When LuURh2 [Fm-3m] is calculated with r2SCAN, the maximum on-site magnetic moment is 2.13 Bohr magnetons, the saturation magnetization is 0.33 T, the modulus of the electron spin polarization P(E_F) is 52 % and the min(E_non-FM) − E_FM is 12.5 meV per magnetic atom.
We ran r2SCAN+rVV10 on Ca6GaBi2 [P-62m] and found that its maximum on-site magnetic moment is 0.07 Bohr magnetons, its saturation magnetization is 0.04 T, its modulus of the electron spin polarization P(E_F) is 99 % and its min(E_non-FM) − E_FM is 13.3 meV per magnetic atom.
When Gd2WO6 [P2/c] is calculated with r2SCAN, the maximum on-site magnetic moment is 6.83 Bohr magnetons, the saturation magnetization is 0.00 T and the min(E_non-FM) − E_FM is -4 meV per magnetic atom.
When ReMn6Ir6 [Immm] is calculated with r2SCAN, the maximum on-site magnetic moment is 3.55 Bohr magnetons, the saturation magnetization is 0.00 T, the modulus of the electron spin polarization P(E_F) is 0.0 % and the min(E_non-FM) − E_FM is -364 meV per magnetic atom.
When Fe3TiO6 [P1] is calculated with r2SCAN+U, the maximum on-site magnetic moment is 3.88 Bohr magnetons, the saturation magnetization is 0.45 T and the min(E_non-FM) − E_FM is -120 meV per magnetic atom.
When full-Heusler Rh2FeSn [Fm-3m] is calculated with r2SCAN, the maximum on-site magnetic moment is 3.37 Bohr magnetons, the saturation magnetization is 0.00 T, the modulus of the electron spin polarization P(E_F) is 0.0 % and the min(E_non-FM) − E_FM is -13 meV per magnetic atom. As measured, Rh2FeSn (tetragonally distorted Heusler, I4/mmm) has a saturation moment per atom of 0.76 μB (from low-field study).
When NaCu2H3S2O10 [C2/m] is calculated with r2SCAN, the maximum on-site magnetic moment is 0.71 Bohr magnetons, the saturation magnetization is 0.00 T and the min(E_non-FM) − E_FM is -1 meV per magnetic atom.
We ran PBE on K3Mn2Ge2O8 [C2] and found that its maximum on-site magnetic moment is 3.41 Bohr magnetons, its saturation magnetization is 0.40 T, its modulus of the electron spin polarization P(E_F) is 100 % and its min(E_non-FM) − E_FM is 0.0 meV per magnetic atom.